DFT results

Q: What does r2SCAN molecular dynamics give for a lattice As atom given an initial recoil energy in gallium(III) arsenide (GaAs) (#216) (E_PKA = 27.1 eV, one run, T = 0 K, 144 atoms, CN = 4 (Ga), initial velocity ≈3° off [110] and 33° off the PKA→bonded neighbor vector, impact parameter b = 0.2 Å to As 4.0 Å ahead)?
A: The number of As lattice sites left unoccupied is 1, the number of Ga lattice sites left unoccupied is 0.00, the total number of atoms left in interstitial, off-lattice or antisite positions is 2, the number of atoms that replaced another atom of the same element is 2 and the final displacement of the primary knock-on atom is 4.6 Å.

Task: estimate the HSE06 on r2SCAN geometries result for a Ga atom (bonded to 4 O; 2.80 Å from the defect) at interstitial H (charge +1; as a hydroxyl; nearest metals Ga at 2.4 Å, Zn at 2.5 Å, Zn at 2.6 Å, Ga at 2.8 Å and Zn at 3.1 Å) in a-GaZnO (Ga:Zn = 1:2) (remark: such values missed their lab check; a learned potential made the glass).
Answer: gallium-71 quadrupolar coupling C_Q -9.4 MHz